First-principles data

Compound; Space group; Case; Functional; Remark; Result
Ca2LaNbO6; R3; -; PBEsol; -; "directionally averaged hole effective mass (harmonic mean) 2.887 m_e; VRH shear modulus G 49.03 GPa; isotropic Young's modulus in the Voigt–Reuss–Hill (VRH) scheme 129.7 GPa; C11 219.5 GPa; C12 111.2 GPa"
α-MoB; -; -0.8% biaxial strain in the (100) plane; HSE06; without LO-TO splitting; ω_max(Γ) 704 cm-1
Co2CaSiP; No. 42; -; PBEsol; -; DOS near E_F (about ±0.4 eV) 0.634 states/eV per atom
SnPdSb; No. 216; -; PET-OMat-S (machine-learned potential); -; cell volume per atom 23.9 Å3/atom